Simulation summary

formula  symmetry  system  functional  calculated minimum direct band gap [eV]
Pb2TiSnO6  P4/mmm  in the Ca2TiSnO6 lattice  HSE06 hybrid DFT  3.048